Computed values

According to PET-OMat-S+D3(BJ) (machine-learned potential), Mo1 S2 Se2 W1 in Pm (+3% biaxial strain in the (001) plane) has a strain energy per atom of 23.84 meV per atom and a mean in-plane stress σ∥ (positive = tensile) of 6.641 GPa.
According to DFT (PBEsol), WZ indium arsenide (+2% biaxial strain in the (0001) plane) has a strain energy per atom of 7.387 meV per atom and a mean in-plane stress σ∥ (positive = tensile) of 2.159 GPa.